Simulation summary

TASK run on interstitial H near the Al2SiO5/GaN(0001) interface, 2.4 Å into the GaN from interface 2, the N face, (000-1), of GaN against Al2SiO5, bonded to 1 Ga + 1 N at charge +1, bonded to 2 Ga at charge -1 (remark: one site in one model; one charge is only metastable; the same calculation in HSE06 missed its lab check) finished: transition level above valence band of GaN (+1/0) = 4.19 eV
HISS run on N vacancy with added H near the Al2O3/GaN(0001) interface, 4.1 Å into the GaN from interface 1, the Ga face, (0001), of GaN against Al2O3 (remark: one site in one model; the passivant doesn't stay bonded at the defect; the same calculation in HSE06 missed its lab check) finished: transition level above valence band of GaN (+2/0) = 2.67 eV
DFT-HSE06 run on an N dangling bond (backed by three Ga) with added F near the interface of SiO2 on the polar faces of GaN, 1.1 Å into the GaN from interface 2, the N face, (000-1), of GaN against SiO2 (remark: one site in one model; a metastable level; a lower structure may be missing; the passivant doesn't stay bonded at the defect; the defect moves or rebonds away from this site; this method missed its lab check) finished: transition level above valence band of GaN (0/-1) = 2.35 eV, transition level above valence band of GaN (-1/-2) = 2.24 eV